First-principles data

Compound & Space group & Functional & Density of states N(E) averaged over approximately E$_F$ ± 0.4 eV [states/eV per atom] \\
\hline
Pd$_3$Ti & I4/mmm & LAK & 0.558 \\